First-principles data

Formula & Method & Remark & Site-to-site spread (1σ) in the reaction energy of filling V_O from ½Cl$_{2}$ (empty q = +2, filled q = +1, E$_{F}$ at the CBM) [eV] \\
\hline
Cl_O defect in a-In-Ga-O (In/Ga = 2/1) & r2SCAN meta-GGA & a learned potential made the glass; not checked against measurements; only 4 of 8 sites gave a value; the sites that gave a value needn't be typical & 0.28 \\
amorphous In$_{2}$O$_{3}$ with one O atom replaced by Cl & HISS & a learned potential made the glass; not checked against measurements; the sites that gave a value needn't be typical & 0.19 \\